DFT results

W diffusion along the coincidence interface of Ru(0001) with Si-terminated 3C-SiC(111), matched at 4:3 surface cells, rotated by 30°, SiC strained by 1.4% and 1.4%; r²SCAN (remark: this method missed its lab check; an idealized interface); E_seg relative to the most stable bulk Ru site (negative = bound) -0.33 eV
P solute at the Σ7(0001) twist GB in hcp Ru, solute concentration per unit boundary area: 0.75 nm⁻²; PBEsol (remark: the same calculation in r2SCAN missed its lab check); energy change on moving the solute from its most stable bulk Ru site to the most stable segregation site (negative if bound) -1.08 eV